{"formula": "OH-terminated amorphous Ta2O5 (4.7 OH nm⁻²)", "case": "Cl atom (bonded to Ta of the surface; accepting an H bond from O) of reacted HCl (split into Cl (on Ta) and H (on O)), θ = 0.79 nm⁻²", "xc": "r2SCAN+rVV10", "remark": "one small patch, and a learned potential made the glass; the surface is metastable, as it has a lower form; other products may be lower", "Cl–Ta(surf) bond length [Å]": 2.52, "H···A distance as acceptor A in O–H···A [Å]": 2.24, "height relative to the topmost heavy atom of the surface before adsorption [Å]": -0.7}
{"formula": "mono-F-terminated Si(100)-(2×1) (one F bonded to each dimer atom)", "case": "etch step (*Ge)(*Si)(*SiF)SiF + F(g) → (*Si)(*SiF)SiF2 + *Ge• (F• breaking the Si-Ge back bond, from the Si side; Ge in place of one of the site's Si neighbours), 1.18 nm² slab cell", "xc": "r2SCAN+rVV10", "remark": "not checked against measurements; its electronic state is in doubt", "product energy with respect to the separated reactants [eV]": -3.87}
{"formula": "sublimation 1/2 Ga2(C7H16NO2)2(Me)4(s) → GaC9H22NO2(g) (C7H16NO2 has SMILES COCCNCC(C)(C)[O-])", "case": "molecular crystal, space group P-1, Z = 2 in the primitive cell, hypothetical structure based on the Al analogue", "xc": "r2SCAN+rVV10//rev-vdW-DF2", "remark": "the same calculation in rev-vdW-DF2 missed its lab check on differences between like compounds", "electronic sublimation energy (no vibrational corrections) [kJ/mol]": 128.1, "subl. enthalpy (298 K, ΔE_static − 2RT approximation) [kJ/mol]": 123.2}
{"formula": "anatase (TiO2)", "case": "interstitial bromine atom, minimum-energy geometry along the jump path", "xc": "r2SCAN", "remark": "not checked against measurements", "minimum eigenvalue of the elastic dipole tensor P(q = -1), electron chemical potential at the VBM (positive for a defect that expands the host) [eV]": 11.7, "elastic dipole tensor, middle principal component, q = -1, E_F at VBM, positive if the defect expands the lattice [eV]": 26.7, "highest principal component of the elastic dipole tensor, P_max (charge state -1, Fermi level at the valence band maximum, positive for expansion of the host) [eV]": 28.5}
{"formula": "clean (100) surface of TiN", "case": "C atom (in C3H9Si; bonded to 3 H and Si; one of 3 alike) of the adsorbed product of the step SiMe3(NHSiMe3) → SiMe3* + NHSiMe3*, θ = 0.86 nm⁻²", "xc": "r2SCAN ΔSCF on r2SCAN+rVV10 geometries", "remark": "not checked against measurements; the program warned about the relaxation's electronic state; the product may have lower forms; the hole is probably overscreened in this small cell", "core-level C 1s binding-energy shift (relative to C bonded to 3 H and Si in gaseous SiMe3(NHSiMe3), after adding the adsorbate-free surface's work function) [eV]": -1.48, "final-state (screening) part of the C 1s shift (relative to C bonded to 3 H and Si in gaseous SiMe3(NHSiMe3), after adding the adsorbate-free surface's work function) [eV]": -1.98}
{"formula": "amorphous In-Ga-Zn oxide (In:Ga:Zn = 2:1:1)", "case": "In atom (bonded to 5 O; 3.78 Å from the defect) at an O vacancy with one H 3.1 Å away (charge -1; as H on metal; the missing O was bonded to 1 Ga and 2 Zn; the metals nearest to the vacant site are Zn at 1.6 Å, Ga at 1.6 Å, Zn at 2.2 Å, Zn at 2.6 Å and In at 3.3 Å)", "xc": "LAK on r2SCAN geometries", "remark": "such values missed their lab check, which had only other elements; a learned potential made the glass; the structure isn't a minimum in HSE06; it may ionize in a larger cell; metals trap two of the electrons, and in HSE06 such forms are almost never as stable as charge +1", "indium-115 quadrupolar coupling C_Q [MHz]": 234}
{"formula": "α-cristobalite SiO2 (101) with silanol number α_OH = 4.9 nm⁻² (single silanols)", "case": "O atom (in C4H13N2O3Si; bonded to O and Si) of the adsorbed product of the step O-SiH(NMe2)2* + O3 → O-Si(NMe2)2(OOOH)* (earlier: SiH(NMe2)3 binds at O-H and loses NMe2 as HNMe2), θ = 0.61 nm⁻²", "xc": "r2SCAN ΔSCF on r2SCAN+rVV10 geometries", "remark": "its lab check passed, but had no case like this; the product may have lower forms", "O 1s initial-state shift vs. the substrate line [eV]": 1.15}
{"formula": "TiAl intermetallic", "sg": "P4/mmm, No. 123", "case": "decohesion between adjacent (110) planes, L1_0 phase, Al/Ti terminations, interlayer spacing of 1.41 Å at the cleavage plane", "xc": "r2SCAN", "remark": "r2SCAN probably overstates the clean faces' magnetism", "cleavage stress σ at an opening of 1.05 Å (unrelaxed) [GPa]": 21.8, "cleavage stress σ at an opening of 1.4 Å (unrelaxed) [GPa]": 17.6, "cleavage stress σ at an opening of 1.9 Å (unrelaxed) [GPa]": 11.9, "cleavage stress σ at an opening of 2.6 Å (unrelaxed) [GPa]": 4.56, "cleavage stress σ at an opening of 3.6 Å (unrelaxed) [GPa]": 1.23}